DFT results

## rhombohedral WSTe (R3m, no. 160)
PBE+D3(BJ) results
lattice constant a: 3.327 Å
lattice constant c: 19.31 Å
density: 9.246 g/cm³
mean distance to the nearest neighbour: 2.523 Å
shortest distance from Te to its first shell of neighbours: 2.718 Å
longest distance from Te to its first shell of neighbours: 2.718 Å

## tetragonal MnTaNbO₆ (P4₂nm, no. 102)
PET-OMat-S (machine-learned potential) results
remark: without LO-TO splitting
highest zone-center phonon frequency: 838 cm-1

## CsCl-type SiRu (Pm-3m)
r²SCAN results
volume: 12 Å³/atom

## hexagonal PtNiSi (P6₃/mmc, no. 194)
PBE results
lattice constant a: 3.999 Å
lattice constant c: 5.564 Å
density: 12.15 g/cm³
mean distance to the nearest neighbour: 2.438 Å